According to DFT (r2SCAN), intermetallic ZrTi2Ru [Immm, No. 71] has an absorption cross section per particle volume (C_abs/V) for a small sphere immersed in water, 400 to 700 nm of 12 μm²/μm³ and an absorption cross section per particle volume (C_abs/V) for a small sphere immersed in water, 700 to 1350 nm of 3.8 μm²/μm³.

At the DFT (r2SCAN) level, intermetallic WNi12Zn3 [P4/mmm, No. 123] shows an electronic density of states at the Fermi level N(EF) of 0.59 per eV per atom.